orthorhombic Nb1 Sn2(011) surface (Fddd) by r2SCAN (remark: on (011), C next to Nb, H to Nb and Sn) -> r2SCAN dissociative adsorption energy of CH₄ (adjacent fragments) 0.60 eV
hexagonal Ga1 Hg1 La1(101̄2) surface (P6₃mc) by r2SCAN (remark: on the Ga side of (10−12), C next to Ga, H to Ga and La) -> r2SCAN dissociative adsorption energy of CH₄ (adjacent fragments) -0.34 eV